Calculated properties

## hydrogen diffusion along the Σ5 (210)[001] symmetric tilt grain boundary in fcc copper
DFT (PBEsol) results
remark: the same calculation in r2SCAN missed its lab check
segregation energy from the Cu lattice interior, most stable bulk site as reference (negative = stable segregation): -0.26 eV